- clean AlN(0001) surface with aluminum adatoms in a (2×2) arrangement, reaction GaCH3(g) → GaCH3* (adsorption of a growth species), in-plane supercell area 1.00 nm²: HSE06-D3(BJ)//r2SCAN+rVV10 (remark: not checked against measurements; includes a rearrangement of the surface) adsorption energy (negative if bound) -3.02 eV
- AlMe2Cl adsorbed on GaAs(100)-(2×2), ending in As-S pairs, adsorbed without dissociation, 0.78/nm²: r2SCAN+rVV10 (remark: not checked against measurements) adsorption energy (against half a free [AlMe2Cl]2 molecule) -0.53 eV
- CO/SiO2 (single molecule on a pristine free-standing hexagonal bilayer): RPBE-D3(0) on r2SCAN+rVV10 geometries (remark: r2SCAN+rVV10 missed its lab check on the few such cases measured) adsorption energy (in its physisorption well, negative if bound) -0.123 eV, energy relative to the free gas (in its well within the opening) 0.203 eV
- AlCl3 on clean RuAl(110), adsorbed without dissociation, 1.00/nm²: rev-vdW-DF2 (remark: the same calculation in r2SCAN+rVV10 missed its lab check; at best metastable, as a reacted form is lower in r2SCAN+rVV10) adsorption energy (against half a free Al2Cl6 molecule) -1.67 eV
- AlCl3/Ge(100)-(2×1) with OH and H on opposite ends of each dimer and every OH on the same side of the row, adsorbed without dissociation, 0.78/nm²: rev-vdW-DF2//r2SCAN+rVV10 (remark: not checked against measurements) adsorption energy (against half a free Al2Cl6 molecule) -1.56 eV
- AlMe3 adsorbed on bare rutile SnO2(110), adsorbed without dissociation, 0.78/nm²: RPBE-D3//r2SCAN+rVV10 (remark: not checked against measurements; the gap nearly closes, so it's sensitive to the cell and method; depends on the slab's thickness; at best metastable, as a reacted form is lower in r2SCAN+rVV10) adsorption energy (against half a free Al2Me6 molecule) -1.03 eV
- clean GaN(000-1) surface with gallium adatoms in a (2×2) arrangement, reaction AlCH3(g) → AlCH3* (adsorption of a growth species), in-plane supercell area 1.05 nm²: HSE06-D3(BJ)//r2SCAN+rVV10 (remark: not checked against measurements; a bond of the slab itself opens) adsorption energy (negative if bound) -5.50 eV
- single Ar atom interacting with a perfect free-standing graphene monolayer: r2SCAN+rVV10 (remark: r2SCAN+rVV10 missed its lab check on the few such cases measured) adsorption energy (in its physisorption well, negative if bound) -0.102 eV
- O adatom on Nb(110), most favorable site, 1.6 O atoms nm⁻²: rev-vdW-DF2 (remark: this method missed its lab check on pure metals) adsorption energy (O taken from gaseous H2O minus H2, negative if exothermic) -2.49 eV
- C adsorbed on Al/Ni-terminated NiAl(110), most favorable site, 1.4 C atoms nm⁻²: BEEF-vdW on rescaled rev-vdW-DF2 geometries (remark: the same calculation in rev-vdW-DF2 missed its lab check on pure metals) adsorption energy (C taken from gaseous CH4 minus 2 H2, negative if exothermic) 2.26 eV
- AlMe2Cl adsorbed on a free monolayer of h-BN, adsorbed without dissociation, 0.74/nm²: rev-vdW-DF2//r2SCAN+rVV10 (remark: not checked against measurements) adsorption energy (against half a free [AlMe2Cl]2 molecule) 0.12 eV
- AlCl3 adsorbed on fluorinated anatase TiO2(101), with 5.2 terminal F and 5.2 bridging F per nm², adsorbed without dissociation, 0.86/nm²: HSE06-D3//r2SCAN+rVV10 (remark: not checked against measurements) adsorption energy (against half a free Al2Cl6 molecule) -0.36 eV